Calculated properties

rigid-ion Morse (force field) gives SnGe2O6 (C222) (at 5 GPa) (remark: doubtful: it relaxed to a cell whose proportions differ from the given one's by over 8%) a volume of 18.3 Å³ per atom. DFT (LDA) gives ordered Sn0.4Ge0.2Si0.4 (No. 44) (+2.4% uniaxial strain along [100]) a volume of 25.2 Å³ per atom. GLLB-SC predicts that a 2D form of ordered W0.5Mo0.5S2 has a mean electron effective mass of 0.37 electron masses. PBE+D3(BJ) predicts that Cd2PI (No. 160) (+0.75% biaxial strain in the (0001) plane) has a volume of 31.4 Å³ per atom.